Crystal, Symmetry, Case, Functional, Density of states within about 0.2 eV of the Fermi level [states/eV per atom]
MoVTe4, Cm, "sheet, 3 layers", r²SCAN+D3(BJ), 0.456